Within PET-OMat-S (machine-learned potential), CsLuSeTe (space group R3m) is found to have a volume per atom of 35.2 Å³/atom.